DFT results

Q: What does GGA-PBEsol give for orthorhombic MgLa2Co2 intermetallic (Cmmm) (ε = +2.4% along [001], all other strain components zero)?
A: The net magnetic moment is 0.29 μB/atom.

Q: What does GGA-PBEsol give for orthorhombic AlB3N2P2 (Pmm2)?
A: The lattice constant a is 2.714 Å, the lattice constant b is 3.431 Å, the lattice constant c is 10.03 Å, the density is 2.655 g/cm³ and the mean distance to the nearest neighbour is 1.658 Å.

Q: What does M06-SX give for monoclinic AlInB8P6Sb4 (Pm) (ε = +2% along [010], all other strain components zero)?
A: The calculated band gap is 0.88 eV.

Task: estimate the GGA-PBEsol result for U3O8 (Cmmm) (+2.25% biaxial strain in the (010) plane, other dimensions held).
Answer: net magnetic moment 0.18 μB/atom